Simulation summary

Calculations on a C atom (in a molecule with no bond to the surface; bonded to 3 H and O) of intact adsorbed Hf(MeCp)2Me(OMe) on a-SiO2 (4.1 OH/nm²) (0.69 nm⁻² coverage) with PBEsol ΔSCF on r2SCAN+rVV10 geometries (remark: not checked against measurements; one small patch, and a learned potential made the glass; the surface is metastable, as it has a lower form) yield a core-level C 1s binding-energy shift (relative to C bonded to 3 H and O in gaseous Hf(MeCp)2Me(OMe)) of 0.08 eV.